DFT results

When the band of the Si-O stretch of OH bonded to Si (mixed with the bend of OH bonded to Si; motion of the slab's own bonds; 6 modes per cell) at the reacting site after the step O-SiMe3* + [AlMe2(OiPr)]2 → O-Al2Me3(OiPr)2* + SiMe4 (earlier: SiMe3(NMe2) binds at O-H and loses NMe2 as HNMe2) on α-cristobalite SiO2(101) with 4.9 single silanols per nm² (1.6 nm² cell) is calculated with rev-vdW-DF2 (remark: such values missed their lab check in r2SCAN+rVV10; the product may have lower forms), the intensity-weighted ⟨ν̃_harm⟩ is 894 cm-1.